First-principles data

| Formula | Symmetry | Theory | Static dielectric constant |
|---|---|---|---|
| orthorhombic Zn₂CdS₂Se | Imm2 | r²SCAN+D4 | 9.1 |
| orthorhombic yttrium niobate | Cmcm | DFT-r2SCAN | 10.1 |